With r²SCAN+rVV10, we obtain for MoHf2Se6 (C2/m) a formation energy of -1.15 eV/atom.
Calculations on ordered Zr0.5Ti0.5S2 (C2/m) with MACE-MPA-0 (machine-learned potential) yield a formation energy of -1.26 eV/atom.
With SOGGA, we obtain for C10H10F6IN2P (C2/m) (remark: doubtful: it includes the strain energy of another functional's geometry) a formation energy of -0.67 eV/atom.
With SevenNet-l3i5 (machine-learned potential), we obtain for Al5CuNi2 (Imm2) a formation energy of -0.31 eV/atom.